First-principles data

compound & space group & system & method & total magnetic moment per atom [μ_B/atom] \\
\hline
Fe3 Mn1 & P4/mmm & - & RPBE & 1.93 \\
L12 Fe3Ni & - & -2.4% biaxial strain in the (111) plane & DFT (PBEsol) & 1.35 \\